Calculated properties

bare TiN(100), W atom (in Cl4W; bonded to 4 Cl, and to N of the surface) of the adsorbed product of the step WCl5 → WCl4* + Cl*, coverage 0.86 per nm²
functional: PBEsol ΔSCF on r2SCAN+rVV10 geometries
remark: its lab check passed, but had no case like this; may be in another magnetic state; its calibration, in a metal, may not carry over; the product may have lower forms; less sure for a transition metal in a compound
W 4f7/2 core-level binding energy (CLBE, Fermi-level reference, aligned to one measured peak): 31.91 eV

amorphous In-Ga-Zn-O (In:Ga:Zn = 1:2:1), In atom (neighbours O at 2.03, 2.05, 2.07 and 2.07 Å; nearest metal Zn at 3.27 Å; 2.26 Å from the defect) at an O vacancy (charge +2; the missing O was bonded to 2 In, 1 Ga and 1 Zn; nearest metals Ga at 2.1 Å, In at 2.3 Å, Zn at 2.6 Å, In at 3.1 Å and Zn at 3.3 Å)
functional: HSE06 ΔSCF on r2SCAN geometries
remark: not checked against measurements; a learned potential made the glass; without the cell's charged background, about 0.2 eV higher per unit of positive charge
In 3d chemical shift in binding energy, referenced to the average of all In sites in the defect-free film: 0.62 eV

gas-phase dissociative ionization e⁻ + ScEt2(OH) → ScEt2⁺ (rearranged) + OH + 2 e⁻
functional: ωB97M-V//ωB97X-D3(BJ)
remark: not checked against measurements
0 K thermochemical limit for the reaction: 10.93 eV

ZrF4 (β polymorph), (100) surface, reaction Zr* + 4 F* + 2 CH3CN(g) → Zr vacancy + ZrF4(CH3CN)2(g) at a top Zr atom (originally bonded to 6 F), A = 1.54 nm² per surface cell
functional: HSE06-D3(BJ)//r2SCAN+rVV10
remark: not checked against measurements
energy of the overall reaction per atom removed: 1.91 eV

ZnF2(110) with one added ZnF2 unit, ligand transfer F* + BCl3 → Cl* + BFCl2, which hands Cl to the added Zn atom (originally bonded to 5 F), 1.65 nm² cell
functional: rev-vdW-DF2//r2SCAN+rVV10
remark: r2SCAN+rVV10 missed its lab check on barriers; the product has a lower form
E_a,overall (largest rise from any state to a later one, incl. desorption): 0.59 eV

a bilayer of GaSe-type Ga2SSe (S-Ga-Ga-Se from the bottom) in AbbA CaaC stacking, sites lettered from the bottom, anions in capitals
functional: HSE06 on r2SCAN+rVV10 geometries
remark: not checked against measurements
valence band maximum with respect to the top-side vacuum level, at 0.17 of the Γ→K distance: -6.015 eV
layer-projected weight of the valence band maximum (VBM) on layer 1 from the bottom: 65 %
layer-projected weight of the valence band maximum (VBM) on layer 2 from the bottom: 35 %
CBM energy at the M point referenced to the top-surface vacuum level: -3.403 eV
layer-projected weight of the conduction band minimum (CBM) on layer 1 from the bottom: 9 %
layer-projected weight of the conduction band minimum (CBM) on layer 2 from the bottom: 91 %

Ge vacancy with added 3 H near the interface of pseudomorphic Si0.5Ge0.5 on Si(001), d_int = 3.5 Å (in Si0.5Ge0.5, from interface #1)
functional: DFT-HSE06
remark: one site in one model; this method missed its lab check
Fermi-contact term A_iso for Ge-73, atom of highest spin density, q = 0: -152.0 MHz

gaseous Ga2(CH2SiMe3)4(OSiMe3)2 (CH2SiMe3 has SMILES C[Si](C)(C)[CH2-]), from the solid, SG P-1, 2 formula units in the primitive cell, packing transferred from the In analogue (hypothetical)
functional: rev-vdW-DF2
total dipole moment μ_tot: 0.23 D
mean r(Ga–O): 1.996 angstrom
mean r(Ga–C): 1.977 angstrom

ordered Hf0.5Zr0.5O2 (Pc, no. 7), W–Sc complex (W_Hf–Sc_Hf), alloy with ordered site occupancies, energetically preferred defect structure taken separately for each charge
functional: DFT-HSE06
remark: its two charges lie on unlike sites or axes; not checked against measurements
transition level ε(+/0) measured from the VBM: 3.26 eV
pressure dependence of the (+1/0) level above E_V, d(E_T − E_V)/dP: -2 meV/GPa
rate of change with pressure of E_C − E_T for the (+1/0) level: 13 meV/GPa

gaseous Te(tBu)2, name: bis(tert-butyl)tellurium
functional: binary-encounter-Bethe (BEB) theory on G0W0 levels//ωB97X-D3(BJ)
remark: not checked against measurements
total electron impact ionisation cross-section at 8 eV: 0.280 Å²
total electron impact ionisation cross-section at 10 eV: 1.32 Å²
total electron impact ionisation cross-section at 12 eV: 2.75 Å²
total electron impact ionisation cross-section at 15 eV: 6.04 Å²
total electron impact ionisation cross-section at 20 eV: 12.9 Å²
total electron impact ionisation cross-section at 30 eV: 22.3 Å²

amorphous In-Ga-Zn oxide (In:Ga:Zn = 1:3:2), O atom (bonded to 2 Ga and 1 Zn; 4.00 Å from the defect) at interstitial H (charge +1; as a hydroxyl; nearest metals Ga at 2.3 Å, Ga at 2.4 Å, Zn at 2.5 Å, Zn at 2.9 Å and Ga at 3.1 Å)
functional: DFT-r2SCAN
remark: such values missed their lab check; a learned potential made the glass; includes a lasting rearrangement of the glass
C_Q(¹⁷O): 5.50 MHz
electric-field-gradient (EFG) asymmetry η: 0.26

amorphous In-Ga-Zn-O (In:Ga:Zn = 10:1:1), In atom (bonded to 5 O; 4.00 Å from the defect) at interstitial H (charge -1; as a hydroxyl; nearest metals In at 2.6 Å, In at 2.6 Å, In at 2.7 Å, In at 2.8 Å and In at 3.1 Å)
functional: LAK on r2SCAN geometries
remark: such values missed their lab check, which had only other elements; a learned potential made the glass; it may ionize in a larger cell; metals trap two of the electrons, and in HSE06 such forms are almost never as stable as charge +1
¹¹⁵In quadrupolar coupling constant C_Q: 259 MHz